DFT results

At the r2SCAN+rVV10 with HSE06 band edges level, cubic ThO2(110) grown on hexagonal WS2(0001) shows a valence offset (film less substrate) of -0.609 eV and a conduction offset (film less substrate) of 3.92 eV.
According to r2SCAN+rVV10, Fm-3m Cu(100) on Fm-3m LaS(100) has a work of separation of 1.65 J/m², a shortest distance across of 2.71 Å and a contact potential of 2.57 eV.
According to r2SCAN+rVV10 with HSE06 band edges, cubic Ge(110) grown on tetragonal ZnGeAs2(110) has a valence offset (film less substrate) of 0.483 eV and a conduction offset (film less substrate) of 0.132 eV.
Measurements on the interface of SnO2 with SrTiO3 find a valence band offset of 0.85 eV (SrTiO3's edge is the higher). At the r2SCAN+rVV10 with HSE06 band edges level, tetragonal SnO2(110) grown on cubic SrTiO3(110) shows a valence offset (film less substrate) of -0.966 eV and a conduction offset (film less substrate) of -1.45 eV.
At the r2SCAN+rVV10 with HSE06 band edges level, tetragonal MgF2(110) grown on tetragonal Sr4As2O(110) shows a valence offset (film less substrate) of -7.09 eV and a conduction offset (film less substrate) of 0.798 eV.
At the r2SCAN+rVV10 level, cubic GaN(110) with a tetragonal ZnSiAs2(110) overlayer shows a work of separation of 1.38 J/m², a shortest distance across of 1.75 Å and an interface dipole of 0.186 eV.
At the r2SCAN+rVV10 level, 1L WS2 in contact with As(01-12) shows a unrelaxed work of separation of 0.376 J/m², a spacing of 3.26 Å, a work function of the contact of 4.58 eV and a change of vacuum level on adding the sheet of -0.109 eV.
According to r2SCAN+rVV10, Fm-3m Cu(111) on P6/mmm NdGa2(0001) has a work of separation of 2.84 J/m², a shortest distance across of 2.58 Å and a contact potential of 0.726 eV.
As measured, Al2O3 (R-3c) has a band gap of 8.7 eV (hR10, ceramic, >99% purity). At the r2SCAN level, α-Al2O3 [R-3c] shows a theoretical band gap of 7.1 eV.
According to r2SCAN+rVV10 with HSE06 band edges, cubic NaCl(100) grown on tetragonal MgAs4(101) has a valence offset (film less substrate) of -3.75 eV and a conduction offset (film less substrate) of 1.53 eV.
At the vdW-DF-cx level, MgN2Nb2 [P-3m1] shows a net magnetic moment of 0.0 μB/atom.
According to r2SCAN+rVV10 with HSE06 band edges, hexagonal BeO(11-20) grown on rhombohedral CaCN2(11-20) has a valence offset (film less substrate) of -2.65 eV and a conduction offset (film less substrate) of 2.09 eV.
According to r2SCAN+rVV10, TiO2(110) [P4_2/mnm] with a hexagonal NbN(10-11) overlayer, lattice match 4 (remark: this method failed a lab check: work of separation) has a work of separation of 2.37 J/m².
According to r2SCAN+rVV10, Fm-3m Ag(100) on R-3c GaF3(11-20), fit 3 (remark: this method failed a lab check: work of separation) has a work of separation of 0.423 J/m².
According to r2SCAN+rVV10 with HSE06 band edges, trigonal MgI2(01-11) grown on tetragonal NdOCl(001) (remark: 4f levels left out) has a valence offset (film less substrate) of 1.50 eV and a conduction offset (film less substrate) of -0.297 eV.
At the r2SCAN+rVV10 with HSE06 band edges level, cubic AgCl(100) grown on tetragonal Sr2TiO4(001) shows a valence offset (film less substrate) of 0.944 eV and a conduction offset (film less substrate) of -0.231 eV.